- Ta (Im-3m), migration of the tantalum vacancy, path: a nearest-neighbour hop: RPBE (remark: the same calculation in PBEsol missed its lab check) lowest principal value of the elastic dipole difference, saddle point minus orientation-averaged ground state (positive = expansive) -3.0 eV, middle eigenvalue of ΔP = P_saddle − ⟨P_ground state⟩, with ⟨ ⟩ the average over orientations (positive for lattice expansion) 2.4 eV, largest principal value of the saddle-point elastic dipole tensor relative to the orientationally averaged ground-state dipole tensor (positive for lattice expansion) 2.4 eV
- wurtzite ZnO, V_Zn-mediated Mg_Zn diffusion, path: the lowest for long-range travel within one plane, charge -2: DFT (r2SCAN) (remark: a rival form or path lies close; not checked against measurements) lowest principal value of the elastic dipole difference, saddle point minus orientation-averaged ground state (positive = expansive) -5.0 eV, middle eigenvalue of ΔP = P_saddle − ⟨P_ground state⟩, with ⟨ ⟩ the average over orientations (positive for lattice expansion) 0.4 eV, largest principal value of the saddle-point elastic dipole tensor relative to the orientationally averaged ground-state dipole tensor (positive for lattice expansion) 2.2 eV
- wurtzite GaN (P63mc), Cl migration by the interstitial mechanism, path: the lowest for long-range travel, charge +1: DFT (r2SCAN) (remark: a rival form or path lies close; not checked against measurements) lowest principal value of the elastic dipole difference, saddle point minus orientation-averaged ground state (positive = expansive) -10.5 eV, middle eigenvalue of ΔP = P_saddle − ⟨P_ground state⟩, with ⟨ ⟩ the average over orientations (positive for lattice expansion) 1.5 eV, largest principal value of the saddle-point elastic dipole tensor relative to the orientationally averaged ground-state dipole tensor (positive for lattice expansion) 15.3 eV
- diamond (C), migration of the boron interstitial, path: the lowest for long-range travel, charge +1: hybrid DFT (HSE06) (remark: a rival form or path lies close; the same calculation in r2SCAN missed its lab check) lowest principal value of the elastic dipole difference, saddle point minus orientation-averaged ground state (positive = expansive) -18.6 eV, middle eigenvalue of ΔP = P_saddle − ⟨P_ground state⟩, with ⟨ ⟩ the average over orientations (positive for lattice expansion) -17.0 eV, largest principal value of the saddle-point elastic dipole tensor relative to the orientationally averaged ground-state dipole tensor (positive for lattice expansion) 23.5 eV
- m-HfO2, migration of the iron interstitial, path: the lowest for long-range travel, charge +3: DFT (r2SCAN) (remark: a change of spin could lower the barrier; a rival form or path lies close; the supercell may bias an open shell's anisotropy; not checked against measurements) lowest principal value of the elastic dipole difference, saddle point minus orientation-averaged ground state (positive = expansive) 1.1 eV, middle eigenvalue of ΔP = P_saddle − ⟨P_ground state⟩, with ⟨ ⟩ the average over orientations (positive for lattice expansion) 8.3 eV, largest principal value of the saddle-point elastic dipole tensor relative to the orientationally averaged ground-state dipole tensor (positive for lattice expansion) 19.7 eV
- 3C-SiC, migration of the palladium interstitial, path: the lowest for long-range travel, charge 0: DFT-PBEsol (remark: a rival form or path lies close; not checked against measurements) lowest principal value of the elastic dipole difference, saddle point minus orientation-averaged ground state (positive = expansive) -7.4 eV, middle eigenvalue of ΔP = P_saddle − ⟨P_ground state⟩, with ⟨ ⟩ the average over orientations (positive for lattice expansion) -2.6 eV, largest principal value of the saddle-point elastic dipole tensor relative to the orientationally averaged ground-state dipole tensor (positive for lattice expansion) 19.4 eV
- fluorite-type CoSi2, V_Co-mediated Pt_Co diffusion, path: the lowest for long-range travel: DFT-PBEsol (remark: a rival form or path lies close; not checked against measurements) lowest principal value of the elastic dipole difference, saddle point minus orientation-averaged ground state (positive = expansive) 4.7 eV, middle eigenvalue of ΔP = P_saddle − ⟨P_ground state⟩, with ⟨ ⟩ the average over orientations (positive for lattice expansion) 6.5 eV, largest principal value of the saddle-point elastic dipole tensor relative to the orientationally averaged ground-state dipole tensor (positive for lattice expansion) 11.4 eV
- face-centered cubic Rh, V_Rh-mediated Ti_Rh diffusion, path: the lowest for long-range travel: RPBE (remark: a rival form or path lies close; the same calculation in PBEsol missed its lab check) lowest principal value of the elastic dipole difference, saddle point minus orientation-averaged ground state (positive = expansive) 0.4 eV, middle eigenvalue of ΔP = P_saddle − ⟨P_ground state⟩, with ⟨ ⟩ the average over orientations (positive for lattice expansion) 1.2 eV, largest principal value of the saddle-point elastic dipole tensor relative to the orientationally averaged ground-state dipole tensor (positive for lattice expansion) 11.0 eV